First-principles data

HISS run on N vacancy near the interface of Si3N4 on the polar faces of Al0.25Ga0.75N, 3.9 Å into the Al0.25Ga0.75N from interface 1, the metal face, (0001), of Al0.25Ga0.75N against Si3N4, at a site bonded to 4 Ga, Fermi level at the VBM of Al0.25Ga0.75N, against N2 molecules (remark: one site in one model; not checked against measurements) finished: defect formation energy in charge state +3 = -1.35 eV, defect formation energy in charge state +2 = -0.25 eV, defect formation energy in charge state +1 = 0.77 eV, defect formation energy in charge state 0 = 4.33 eV, defect formation energy in charge state -1 = 8.16 eV
rev-vdW-DF2 run on the reaction SiCl4* → SiCl3* + Cl* on Si-terminated C54-TiSi2(111) precovered with 3.7 N(CH3)2 per nm², 1.36 nm² cell (remark: this method missed its lab check on clean surfaces' barriers; the barrier may be too high, as the path starts above the reactants' lowest state) finished: activation energy (E_a) relative to the adsorbed reactant state = 1.17 eV, E_TS relative to the gas-phase reactant = 0.82 eV, ΔE_a,app (covered − clean), with gas-phase reference states = 0.60 eV
HSE06-D3(BJ)//r2SCAN+rVV10 with a CCSD(T) cluster correction run on Si(110), with one H on each top Si atom, reaction Si-H* + AlMe3 → Si-AlMe2* + CH4 (ligand exchange on a hydrogen-ended surface), 1.25 nm² cell (remark: not checked against measurements) finished: activation energy E_a measured from the adsorbed state = 1.41 eV, TS energy relative to isolated reactants = 0.92 eV, back-reaction barrier from the surface-bound products = 1.76 eV, overall activation energy (maximum energy increase from any state to any later state, including desorption) = 1.41 eV
r2SCAN meta-GGA run on amorphous In-Ga-Zn-O (In:Ga:Zn = 2:3:1), O atom (bonded to 1 In and 2 Ga; 2.72 Å from the defect) at interstitial H (charge -1; as H on metal; nearest metals Ga at 1.6 Å, In at 1.9 Å, Ga at 2.9 Å, In at 3.3 Å and Ga at 3.4 Å) (remark: such values missed their lab check; a learned potential made the glass; usually not the lowest form at this charge; includes a lasting rearrangement of the glass) finished: nuclear quadrupole coupling constant C_Q of ¹⁷O = -3.17 MHz, EFG asymmetry parameter η = 0.89
HSE06 on r2SCAN geometries run on amorphous ternary oxide containing gallium and zinc in a mole ratio of 1 to 5, O atom (bonded to 3 Ga; 3.79 Å from the defect) at interstitial H (charge -1; as a hydroxyl; nearest metals Zn at 2.4 Å, Ga at 2.4 Å, Zn at 2.5 Å, Zn at 2.7 Å and Zn at 2.7 Å) (remark: such values missed their lab check; a learned potential made the glass; metals trap two of the electrons, and in HSE06 such forms are almost never as stable as charge +1; includes a lasting rearrangement of the glass) finished: nuclear quadrupole coupling constant C_Q of ¹⁷O = 5.55 MHz
PBEsol + harmonic transition-state theory on rescaled r2SCAN geometries and vibrations run on Mo3Si (trimolybdenum silicide) in Pm-3n, S diffusing interstitially, under 1 bar of S2, as if the solution stayed dilute and no compound formed (remark: not checked against measurements) finished: common logarithm of the permeability coefficient in atoms per metre per second at 100 °C = -48.7, common logarithm of the permeability coefficient in atoms per metre per second at 400 °C = -19.0, common logarithm of the permeability coefficient in atoms per metre per second at 800 °C = -5.2
r2SCAN meta-GGA run on Mn at the Ir(111)/Ti(0001) coincidence interface, substituting on the most compressed Ir site, one solute atom per 1.02 nm², matched at 16:13 surface cells, rotated by 13.9°, Ti strained by 2.7% and 2.7% (remark: not checked against measurements; an idealized interface, with no sites tried inside the Ti; the interface's composition is only metastable; a lower structure may exist) finished: E_seg vs. substitutional solute in bulk Ir (E_seg < 0: segregation favored) = -0.03 eV
PBEsol on r2SCAN geometries run on yttrium interstitial in amorphous La2O3, charge +3, Fermi level at mid-gap, mean over cells' lowest sites (remark: not checked against measurements; a learned potential made the glass; the glass settled further in some cells) finished: incorporation energy with respect to bulk Y = -6.67 eV, E_sol vs. isolated Y atom = -11.29 eV
optB88-vdW//rev-vdW-DF2 run on SiH3Cl* dissociation to SiH2Cl* and H* on the Ni/Si-terminated NiSi(111) surface at a preadsorbed CH2CHCH2 coverage of 1.7 nm⁻², 1.16 nm² cell (remark: the same calculation in rev-vdW-DF2 missed its lab check on clean surfaces' barriers; the barrier may be too low, as DFT didn't follow the whole path; it binds differently on the clean surface; the clean surface's value is doubtful) finished: ΔE_a,app (covered − clean), with gas-phase reference states = -0.24 eV
r2SCAN molecular dynamics run on hydroxylated m-HfO2(001) (7.6 bridging OH nm⁻²), recoil ejection of H from the surface, kick along the outward normal to the H atom, which has 1 H-O bond to the surface and is outermost, 1.06 nm² cell at 0 K (remark: not checked against measurements; a weaker kick sends it skimming sideways, and might free it in the end) finished: threshold recoil energy = 6.32 eV, threshold recoil energy normalized to the frozen-atom removal energy = 1.23
HSE06 on r2SCAN geometries run on amorphous In-Ga oxide (In:Ga = 2:1), In atom (with a share of the trapped electrons; neighbours O at 2.14, 2.15, 2.24, 2.37 and 2.50 Å; nearest metal In at 2.77 Å; 2.98 Å from the defect) at interstitial H (charge -1; as a hydroxyl; nearest metals Ga at 2.4 Å, In at 2.7 Å, In at 2.8 Å, Ga at 2.8 Å and In at 3.0 Å) (remark: such values missed their lab check, which had only other elements; a learned potential made the glass; it may ionize in a larger cell; metals trap two of the electrons, and in HSE06 such forms are almost never as stable as charge +1) finished: ¹¹⁵In quadrupolar coupling constant C_Q = -233 MHz, EFG asymmetry parameter η = 0.17
TASK on r2SCAN geometries run on Be-doped SiGe (F-43m, 7.3×10²⁰ cm⁻³, 3.12% of Si sites substituted), ordered alloy, periodic array of neutral dopants, at the undoped r2SCAN lattice, no spin-orbit coupling (remark: the same calculation in HSE06 missed its lab check) finished: theoretical shift in bandgap energy from the undoped to the doped crystal (host-like band edges) = -0.094 eV
HSE06 hybrid DFT run on ordered Hf0.5Zr0.5O2 in Pc, Ti at the Hf position paired with F at the O position, polar orthorhombic phase, Hf and Zr in alternate (001) planes, charge 0, spin 1/2, on the O site with 2 Hf and 1 Zr at a mean 2.11 Å, about C1 symmetry, nucleus: Hf with 7 O at 2.02 to 2.29 Å, 3.72 Å from the atom with the most spin finished: integrated spin magnetization in the atom's Voronoi volume = 0.001 electrons, N_d↑ − N_d↓ in the atom's PAW sphere = 0.001 electrons
r2SCAN meta-GGA run on ZrN in Fm-3m, in compression along [110], other stresses relaxed (remark: past the first instability in r2SCAN) finished: compressive true stress σ_true at 22% compressive strain = 121.0 GPa, compressive true stress σ_true at 24% compressive strain = 134.2 GPa, compressive true stress σ_true at 26% compressive strain = 144.0 GPa, compressive true stress σ_true at 28% compressive strain = 150.5 GPa, compressive true stress σ_true at 28.5% compressive strain = 149.0 GPa, compressive true stress σ_true at 29% compressive strain = 151.1 GPa
ωB97M-V//ωB97X-D3(BJ) run on gas-phase dissociation MnCp(CO)(CNMe)⁺ → MnCp(CNMe) + CO⁺, CNMe: methyl isocyanide (remark: not checked against measurements; a ground state's spin is unsure; spin-contaminated) finished: dissociation energy at 0 K = 9.41 eV
ωB97M-V//r2SCAN+rVV10 run on ZnF2(110) with one added ZnF2 unit, ligand transfer F* + SiHCl(CH3)2 → Cl* + SiHF(CH3)2, which hands Cl to the added Zn atom (originally bonded to 5 F), 1.65 nm² cell (remark: not checked against measurements; the product has a lower form) finished: ΔE_r from the lowest-energy bound state found to the separated products = 1.23 eV
HSE06 hybrid DFT run on Aurivillius-phase strontium bismuth tantalate in Cmc2_1, Pt at the Sr position (remark: spin-orbit coupling matters here, and is left out; less sure for a partly filled d or f shell; the host's gap is unsure) finished: ε(0/+2) − E_v = 1.34 eV, E_c − ε(0/+2) = 2.42 eV, ε(−2/0) − E_v = 3.01 eV, E_c − ε(−2/0) = 0.74 eV
r2SCAN meta-GGA run on single-layer WS2 nanosheet, one impact of a neutral 25 eV H atom, incident along the normal, aimed at a point 0.1 Å from the highest W atom, on a line that passes 1.77 Å from S at the top and 1.80 Å from S at the top, slab at 0 K, at the moment of the greatest force on the projectile (remark: not checked against measurements; one trajectory, not a mean) finished: potential energy change ΔE_pot from the resting slab and far-off projectile = 24.43 eV
r2SCAN meta-GGA run on MoSi2 (molybdenum disilicide) in P6_222, C40 structure, in tension along [10-10], other stresses relaxed (remark: treated as a metal, though r2SCAN gives it a small gap) finished: Young's modulus E in the linear elastic regime = 402 GPa
r2SCAN + one-dimensional multiphonon theory with HSE06 coupling run on 4H-silicon carbide, H interstitial paired with Cl at the C position, on the quasi-cubic site of C, net spin 1 μB at charge +1 and 0 μB at charge 0, in a metastable form at charge 0 (remark: depends on the cell's size; near or past the s-wave limit, so it only shows fast capture; such values missed their lab check badly, and real capture can be far faster) finished: direct MPE electron capture cross section at 300 K (initial charge +1) = 3.3e-13 cm²
ωB97X-D3(BJ) run on gas-phase protolysis Cu(hfac)(vtms) + H2O2 → Cu(vtms)(OOH) + Hhfac, Hhfac: hexafluoroacetylacetone (enol), hfac: hexafluoroacetylacetonate, vtms: vinyltrimethylsilane, SiC5H12 finished: r(Cu–O) for the bond formed in the first product = 1.82 Å, Cu-O Mayer BO (bond formed, product 1) = 0.83, net atomic charge of Cu in the first product by Hirshfeld partitioning = 0.42 e, new H–O bond length in the second product = 0.99 Å, Mayer bond order (MBO) of the newly formed H–O bond in the second product = 0.88
HSE06 on r2SCAN+rVV10 geometries run on h-BN-like bulk Al0.67Sc0.33N (layers kept flat) with 8.33% cation-site Si and 8.33% anion-site C substitution, stress-free, one quasi-random Al28Sc16Si4C4N44 cell (remark: not checked against measurements) finished: VBM relative to wurtzite, aligned at the anions = 0.66 eV, CBM offset from the wurtzite phase with alignment at the anions = -0.15 eV
r2SCAN+rVV10 run on layered hexagonal AlN alloyed with Ga and La (4.17% and 4.17% of the cation sublattice, respectively), flat layers imposed, stress-free, one quasi-random Al44Ga2La2N48 cell finished: effective coordination of Al atoms = 4.4, average first-shell bond length of Al = 1.947 Å, effective coordination of Ga atoms = 4.5, average first-shell bond length of Ga = 2.014 Å, effective coordination of La atoms = 4.9, average first-shell bond length of La = 2.289 Å
transition-state theory on HSE06-D3(BJ)//r2SCAN+rVV10 run on fluorinated TiO2(101) (anatase) bearing 5.2 terminal F/nm² and 5.2 bridging F/nm², etch step *TiF2 + HF(g) → *TiF2-F + H (on 1 O) (HF splitting its H-F bond), 1.16 nm² cell (remark: not checked against measurements) finished: log10 of the forward rate per vacant site (s⁻¹) from the gas at a reactant partial pressure of 1 Torr and 25 °C = -16.8, log10 of the forward rate per vacant site (s⁻¹) from the gas at a reactant partial pressure of 1 Torr and 250 °C = -8.7, log10 of the forward rate per vacant site (s⁻¹) from the gas at a reactant partial pressure of 1 Torr and 600 °C = -4.3, log10(k/s⁻¹) for barrier crossing from the adsorbed state at 25 °C = -10.1, log10(k/s⁻¹) for barrier crossing from the adsorbed state at 250 °C = -0.9
r2SCAN meta-GGA run on MgZnO2:In (space group Pmc2₁) with In substituting 6.25% of Zn, [In_Zn] = 1.3×10²¹ cm⁻³, ordered alloy, periodic array of neutral dopants, at the undoped r2SCAN lattice, no spin-orbit coupling (remark: not checked against measurements) finished: rigid-band Fermi level above the CBM of the pristine host at the same electron density = 1.096 eV, N(E_F) of the undoped host with rigid bands filled to the same electron concentration = 2.3e+21 per eV per cm³
r2SCAN+rVV10//rev-vdW-DF2 run on reaction AlCl3* → AlCl2* + Cl* on Al-terminated θ-CuAl2(001) precovered with 2.2 dmap per nm², 1.83 nm² cell, dmap: 1-dimethylamino-2-propoxide (remark: the same calculation in rev-vdW-DF2 missed its lab check on clean surfaces' barriers; the layer rearranges into a higher form than its reference, and a lower one may exist) finished: E_TS relative to the gas-phase reactant = -1.63 eV
ωB97M-V/SMD//B3LYP-D4 run on aqueous cleavage of the Zn-O bond of Zn(OH)(H2O)2-OZn(OH)(H2O)2 (a cluster model of an oxide of In, Ga, Zn or Sn, such as IGZO or ITO) by Cl⁻, 3 further explicit waters, etchant at 1 mol/L, a path on which the metal first binds the new group (remark: this method missed its lab check; the change with temperature is unreliable; the metal has fewer neighbors than in many solids, so may react far more easily than its film; the metal may hold too few waters; ωB97M-V's barriers on metals are below measured ones; forms with a further bridge, which can be much lower, were left out) finished: ΔG‡(80 °C, largest rise from reactants or any earlier minimum) = 41.9 kJ/mol, decadic logarithm of the Eyring–Polanyi rate per bond in s⁻¹ at 80 °C with etchant at 1 mol dm⁻³ = 6.7
DFT (PBEsol) run on hydroxyl-covered (0001) face of alpha-Al2O3 with 15.3 bridged OH groups/nm², band of the symmetric Hf-O stretch of O bonded to two Al and Hf (mixed with the skeletal bend at Al bonded to six O; symmetric Al-O stretch of O bonded to two Al and Hf; one mode per cell) at the reacting site after the step O-H* + (O)2HfCl2* → (O)3HfCl* + HCl (earlier: HfCl4 binds at O-H and loses Cl as HCl, then the grafted group loses Cl as HCl to another O-H), 1.4 nm² cell (remark: the product may have lower forms) finished: average length of the bonds undergoing the stretching vibration = 1.912 Å
r2SCAN meta-GGA run on PtAl2 (platinum dialuminide) in Fm-3m, Zn diffusion via vacancies, on Al's site, paired with a vacancy of Al (remark: not checked against measurements; activation energies built on it missed their lab check) finished: 3D migration barrier = 1.01 eV, E_saddle,max (solute hops) − E_min (solute–vacancy pair) = 0.68 eV
rev-vdW-DF2 run on bare CoSi2(111), ending in a Si-Co-Si trilayer, ordered monolayer of the amine C6H7N (R-NH2 → RNH2*, R = phenyl), 3.28 molecules per nm², 2 per cell (remark: not checked against measurements) finished: work function of the bare surface = 5.32 eV
r2SCAN+rVV10//rev-vdW-DF2 run on reaction Cu(P(CH3)3)(Cp)* + O* → Cu(cyclo[CCHCHCHCH])(P(CH3)3)* + OH* on Cu(111) (remark: the same calculation in rev-vdW-DF2 missed its lab check) finished: barrier height from the separately adsorbed reactants = 0.84 eV
r2SCAN+rVV10//rev-vdW-DF2 run on hydrogen transfer to the surface (Si3H8* → SiH3SiHSiH3* + H*) on Si-terminated NbSi2(10-12) with an initial Si adatom density of 13.7 nm⁻², 1.53 nm² cell (remark: the same calculation in rev-vdW-DF2 missed its lab check on clean surfaces' barriers; the layer has a lower arrangement that the search missed; it binds differently on the clean surface) finished: ΔE_a,app (covered − clean), with gas-phase reference states = 1.46 eV